Computed values

We ran HSE06+SOC on the junction between MgSe0.0625S0.9375 and Mg0.75Hg0.25S, coherently strained to (001)-oriented GaAs and found that its ΔEc (Mg0.75Hg0.25S relative to MgSe0.0625S0.9375) is -0.992 eV, its ΔEv (MgSe0.0625S0.9375 relative to Mg0.75Hg0.25S) is -0.476 eV, its computed Eg(MgS0.9375Se0.0625) is 4.348 eV and its computed Eg(Hg0.25Mg0.75S) is 2.880 eV.
We ran a dielectric-dependent hybrid+SOC on the junction between Bi0.5La0.5ScO3 and strontium hafnate, coherently strained to (001)-oriented CaZrO3 (remark: this method failed a lab check: barrier for electrons) and found that its ΔEc (SrHfO3 relative to Bi0.5La0.5ScO3) is 1.190 eV.
We ran HSE06+SOC on the junction between GaP0.3125As0.6875 and Al0.3125Ga0.6875As0.75P0.25, coherently strained to (001)-oriented AlAs0.4375P0.5625 and found that its ΔEc (Al0.3125Ga0.6875As0.75P0.25 relative to GaP0.3125As0.6875) is -0.010 eV, its ΔEv (GaP0.3125As0.6875 relative to Al0.3125Ga0.6875As0.75P0.25) is 0.143 eV, its computed Eg(GaAs0.6875P0.3125) is 1.750 eV and its computed Eg(Al0.3125Ga0.6875As0.75P0.25) is 1.884 eV.
We ran HSE06+SOC on the junction between MgSe0.1875S0.8125 and ZnTe0.1875Se0.8125, coherently strained to (110)-oriented Hg0.1875Mg0.8125S and found that its ΔEc (ZnTe0.1875Se0.8125 relative to MgSe0.1875S0.8125) is -0.486 eV, its ΔEv (MgSe0.1875S0.8125 relative to ZnTe0.1875Se0.8125) is -1.609 eV, its computed Eg(MgS0.8125Se0.1875) is 4.114 eV and its computed Eg(ZnSe0.8125Te0.1875) is 2.020 eV.